Simulation summary

Q: What does r²SCAN molecular dynamics give for the recoil ejection of H3O from the surface of a-HfO2, initially bare, after adding HBr at 10.0 nm⁻² (0 K, 1.19 nm² cell, kick of H3O as one unit along the outward surface normal, not covalently bound, O 1.36 Å beneath the topmost atom) (remark: not checked against measurements; a learned potential made the glass)?
A: The estimated outward translational kinetic energy of emitted H3O far from the surface, given a recoil of 6.074 eV is 0.09 eV, the estimated outward translational kinetic energy of emitted H3O far from the surface, given a recoil of 6.408 eV is 0.42 eV and the estimated outward translational kinetic energy of emitted H3O far from the surface, given a recoil of 7.945 eV is 1.96 eV.